reaction CoCp(CO)2* → Co(cyclo[CCHCHCHCH])(CO)2* + H* on Co/Si-terminated CoSi(100) precovered with 20.5 Co per nm², 1.56 nm² cell by optB88-vdW//rev-vdW-DF2 (remark: the same calculation in rev-vdW-DF2 missed its lab check on clean surfaces' barriers; a pose with a barely broken bond is lower; an adsorbate's ring lies on the surface, and has nearly left its metal; an adsorbed state may be short-lived; it may split as it lands) → activation barrier from the adsorbed reactant 0.63 eV
clean monoclinic ZrO2(-111) slab, Cl atom (in C2H6ClSi; bonded to Si, and to Zr of the surface) of reacted SiMe2Cl2 (split into C2H6ClSi (on O and Zr) and Cl (on Zr)), coverage 0.75 per nm² by r2SCAN ΔSCF on r2SCAN+rVV10 geometries (remark: its lab check passed, but had no case like this; other products may be lower) → core-level Cl 2p3/2 binding energy (from the vacuum level of the adsorbate-free surface, calibrated to one measured line) 205.03 eV
a-Ga-Zn-O (cation ratio Ga:Zn = 2:1), Zn atom (bonded to 5 O; 2.48 Å from the defect) at interstitial H (charge -1; as H on metal; nearest metals Ga at 1.6 Å, Zn at 2.5 Å, Zn at 3.0 Å, Zn at 3.1 Å and Zn at 3.2 Å) by HSE06 on r2SCAN geometries (remark: such values missed their lab check; a learned potential made the glass; usually not the lowest form at this charge) → quadrupole coupling C_Q of ⁶⁷Zn 27.2 MHz
bare (100)-oriented copper surface, O atom (bonded to Mo, and to 2 Cu of the surface) of intact adsorbed MoO2Cl2, coverage 0.99 per nm² by RPBE ΔSCF on r2SCAN+rVV10 geometries (remark: its lab check passed, but had no case like this; at best metastable, as a reacted form is lower) → core-level O 1s binding energy (from the Fermi level, calibrated to one measured line) 530.54 eV
amorphous HfO2 with 6.7 OH per nm², then modified (added HCl: 0.8 per nm²), recoil ejection of HfCl from the surface, kick along the outward normal to the group HfCl as a whole, which has 6 Hf-O bonds to the surface and whose Hf lies 3.26 Å below the highest atom, 1.19 nm² cell at 0 K, one trajectory after a recoil of 20.41 eV, the departing fragment being the kicked atoms with any ligands that hung on them, less any that have broken away by r2SCAN molecular dynamics (remark: may be off, as the trajectory didn't conserve energy well; a learned potential made the glass) → rise of the departing fragment (at 125.8 fs) 3.50 Å, rise of the departing fragment (at 154.3 fs) 4.02 Å, rise of the departing fragment (at 182.8 fs) 4.52 Å, rise of the departing fragment (at 212.8 fs) 5.00 Å, rise of the departing fragment (at 245.8 fs) 5.51 Å, rise of the departing fragment (at 283.3 fs) 6.01 Å
Zr segregant at the coincidence interface between Rh(111) and β-Si3N4(0001), one solute atom per 1.56 nm², matched at 25:3 surface cells, rotated by 30°, Si3N4 strained by 2% and 2% by r2SCAN (remark: this method missed its lab check; an idealized interface, with no sites tried inside the Si3N4; the host has moments that may be an artifact; the fracture surfaces are metastable) → Rice-Wang change in the work of separation per solute atom (negative if embrittling) (solute on the Rh fracture surface) 0.70 eV, change in the work of separation per area (solute on the Rh fracture surface) 0.07 J/m²
near-interface O vacancy with 2 N substituting for 2 adjacent O in model 2 of a-SiO2 on a-InGaZnO4, 0.5 Å into the amorphous InGaZnO4 from interface 2 by HSE06 (remark: one site in one model; involves a charge at which two N have bonded as N2 or its anion; the defect moves or rebonds away from this site; this method missed its lab check) → isotropic N-14 hyperfine coupling of the atom with the most spin (charge state +5) 15.2 MHz
(Be, Sn) co-doped layered hexagonal AlN with 12.5% Be and 12.5% Sn on the cation sites, layers held flat, stress-free, one quasi-random Al36Be6Sn6N48 cell by HSE06 on r2SCAN+rVV10 geometries (remark: this method missed its lab check) → calculated band gap (counting any defect levels) 2.62 eV
TS3 for H2O2 oxidation of the Ge–Si bond in Ge(SiH3)(OH)2–SiH3, a SiGe cluster model, in aqueous solution, no further explicit waters, etchant at 1 mol/L, multistep oxidation; at this point: Ge-Si breaks by ωB97M-V/SMD//B3LYP-D4 → Ge-Si Wiberg bond order (bond to the leaving group) 0.68, intrinsic atomic orbital charge on the central Ge 0.69 e, intrinsic atomic orbital charge on the leaving Si 0.71 e
(101) surface of α-cristobalite SiO2 with a single-silanol density of 4.9 nm⁻², C atom (in C3H8O2V; bonded to H, O and 2 C) of the adsorbed product of the step O-VO(OiPr)2* → O-VHO(OiPr)* + Me2C=O (earlier: VO(OiPr)3 binds at O-H and loses OiPr as iPrOH), coverage 0.61 per nm² by r2SCAN+rVV10 (remark: the product may have lower forms) → bond length C-H 1.09 Å, bond length C-O 1.45 Å, bond length C-C 1.51 Å, height above the adsorbate-free surface's top heavy atom 2.2 Å
amorphous InGaZnO4 (cooled at 3 K/ps), O atom (neighbours Ga at 1.85 Å (which has 4 O), Ga at 1.88 Å (3 O), In at 2.37 Å (6 O), In at 2.62 Å (6 O); 3.55 Å from the defect) at an O vacancy holding one H (charge 0; as H on metal; the missing O was bonded to 3 Ga; nearest metals Ga at 1.7 Å, Ga at 1.9 Å, Ga at 2.2 Å, Ga at 3.0 Å and Zn at 3.4 Å) by r2SCAN (remark: not checked against measurements; a learned potential made the glass; this form is never the stable one in HSE06) → isotropic ¹⁷O hyperfine coupling -48.8 MHz, principal ¹⁷O hyperfine value (smallest in size) -37.0 MHz, principal ¹⁷O hyperfine value (middle in size) -37.3 MHz, principal ¹⁷O hyperfine value (largest in size) -72.2 MHz
a-Ga-Zn-O (cation ratio Ga:Zn = 1:5), O atom (bonded to 1 Ga and 2 Zn; 2.82 Å from the defect) at an O vacancy holding two H (charge 0; as two H on metals; the missing O was bonded to 1 Ga and 3 Zn; nearest metals Zn at 1.6 Å, Ga at 2.0 Å, Zn at 2.2 Å, Zn at 2.3 Å and Ga at 3.3 Å) by LAK on r2SCAN geometries (remark: such values missed their lab check; a learned potential made the glass) → quadrupole coupling C_Q of ¹⁷O 4.49 MHz
amorphous In-Ga-Zn-O (In:Ga:Zn = 10:1:1), O atom (bonded to 2 In and 1 Ga; 2.94 Å from the defect) at interstitial H (charge -1; as a hydroxyl; nearest metals Ga at 2.7 Å, Zn at 2.7 Å, In at 2.8 Å, In at 3.0 Å and In at 3.2 Å) by LAK on r2SCAN geometries (remark: such values missed their lab check; a learned potential made the glass; it may ionize in a larger cell; metals trap two of the electrons, and in HSE06 such forms are almost never as stable as charge +1; includes a lasting rearrangement of the glass) → quadrupole coupling C_Q of ¹⁷O 4.89 MHz
clean GaN(10-10) surface, reaction C3H8(g) → CH(CH3)2* + H* (dissociative adsorption; CH(CH3)2 goes to the Ga atom and H to the N atom) at two top atoms that face each other across a trough (bare Ga and bare N), 1.32 nm² cell by RPBE//r2SCAN+rVV10 (remark: not checked against measurements) → adsorption energy before reaction (negative if bound) 0.20 eV, reaction energy (from the separated reactants to the product) -0.18 eV
surface reaction Ni(CO)4(a) → Ni(CO)3(a) + CO(a) on Si-terminated NiSi2(111) with I preadsorbed at 5.2 atoms nm⁻², 1.15 nm² cell by RPBE//rev-vdW-DF2 (remark: only an estimate, as no saddle converged; the reactant is unbound in this method, so this means little) → activation barrier from the adsorbed reactant 2.29 eV
TiSi2 (titanium disilicide) in No. 63, Ar hopping between interstitial positions, on the way Ar takes a site of Si and pushes that atom out by PBEsol on rescaled r2SCAN geometries (remark: not checked against measurements; the lowest interstitial has a host atom off its site, which may take a high barrier to reach; the small cell strains the interstitial, raising its energy; the small cell strains the saddle, raising its energy; the barrier within one plane is at rougher settings; one hop wasn't confirmed by a DFT saddle, so a barrier may be higher; a lower path may have been missed; reaching this path from the most stable site may cost more) → migration barrier for diffusion within the (010) plane (without zero-point energy) 0.99 eV, migration barrier for diffusion within the (010) plane (with zero-point energy from r2SCAN) 0.98 eV